Calculated properties

rutile TiO2 with 2 Sc for Ti and 1 O vacancy in 8 formula units, lowest arrangement found, (110) film clamped to the lattice of RuO2, space group Imm2, the ideal rutile cell's axes a ≤ b, single domain at 0 K and fixed strain; PBEsol (remark: the same calculation in r2SCAN+rVV10 missed its lab check; for one orientation of the dopants; r2SCAN+rVV10 missed a lab check of how strain shifts anatase's soft mode; undoped rutile TiO2 comes out much too soft); electric-field-induced polarisation at 1 MV/cm along the softer of the two film-normal directions 1.55 μC cm⁻²; dielectric energy storage density under 1 MV/cm perpendicular to the film for the softer field sign 0.77 J/cm³
rutile-phase TiO₂, (101) film strained 50% of the way to the lattice of SnO2, space group P1, the ideal rutile cell's axes, single domain at 0 K and fixed strain; LDA (remark: the same calculation in r2SCAN+rVV10 missed its lab check; its symmetry isn't settled; r2SCAN+rVV10 missed a lab check of how strain shifts anatase's soft mode; undoped rutile TiO2 comes out much too soft); electric-field-induced polarisation at 1 MV/cm along the softer of the two film-normal directions 29.17 μC cm⁻²; dielectric energy storage density under 1 MV/cm perpendicular to the film for the softer field sign 9.27 J/cm³
perovskite-type SrTiO₃ in which zirconium replaces 1 of the titanium atoms in 4 formula units, fully strained (110) film on SrRuO₃, space group P1, axes apc ≤ bpc, single domain, T = 0 K, fixed strain; r2SCAN+rVV10 with PBEsol's Born charges and ε∞ (remark: this method missed its lab check; for one orientation of the dopants; seems to include a switch that may be irreversible; the cell is polar, so this may be a frozen ferroelectric's response; r2SCAN+rVV10 missed a lab check of how strain shifts anatase's soft mode; omits the quantum motion that keeps real SrTiO3 non-polar); electric-field-induced polarisation at 1 MV/cm along the softer of the two film-normal directions 20.81 μC cm⁻²; dielectric energy storage density under 1 MV/cm perpendicular to the film for the softer field sign 3.23 J/cm³
perovskite polymorph of SrTiO₃, 0% biaxially strained (110) film, R3c structure, pseudo-cubic axes a ≤ b, single-domain fixed-strain response at 0 K; PBEsol (remark: the same calculation in r2SCAN+rVV10 missed its lab check; functionals disagree on how polar it is; seems to include a switch that may be irreversible; the cell is polar, so this may be a frozen ferroelectric's response; its symmetry isn't settled; r2SCAN+rVV10 missed a lab check of how strain shifts anatase's soft mode; omits the quantum motion that keeps real SrTiO3 non-polar); electric-field-induced polarisation at 1 MV/cm along the softer of the two film-normal directions 44.64 μC cm⁻²; dielectric energy storage density under 1 MV/cm perpendicular to the film for the softer field sign 4.01 J/cm³